Q: What does revTPSS give for a (11-20) slab of Ga4AlAs3Sb2 (space group R3m) (slab thickness = 8.3 Å)?
A: The calculated band gap is 0.88 eV.

Q: What does HISS give for a neutral Cd vacancy (site 2 of 2) in CdZnS2 (space group Cm) (32-atom cell) (remark: doubtful)?
A: The net spin moment of the cell is 2 μB.

Q: What does r2SCAN meta-GGA give for a (11-20) slab of RaRhF6 (space group R-3m) (slab thickness = 7.6 Å)?
A: The ionization energy is 7.30 eV.

Task: estimate the HSE06 hybrid DFT result for Ti substituting for Bi in LaBiAl2O6 (space group R3) (1 in 4) (remark: doubtful: it includes the strain energy of another functional's geometry).
Answer: substitution energy -3.52 eV

Task: estimate the PET-OMat-S (machine-learned potential) result for a (100) slab of Mn4Co3Ni (space group I4/mmm) (slab thickness = 8.0 Å).
Answer: surface energy 2.26 J/m2

Task: estimate the HSE06 hybrid DFT result for MgZr4Cu (space group P4/mmm).
Answer: density of states within about 0.4 eV of the Fermi level 0.631 states/eV per atom

Q: What does r²SCAN+D3(BJ) give for a two-dimensional crystal of NbW2Mo2S10 (space group Cm) (number of layers: 1)?
A: The density of states within about 0.2 eV of the Fermi level is 0.245 states/eV per atom.

Task: estimate the HSE12s result for a (100) slab of Li4OBr2 (space group I4/mmm) (slab thickness = 5.8 Å).
Answer: calculated smallest direct gap 4.879 eV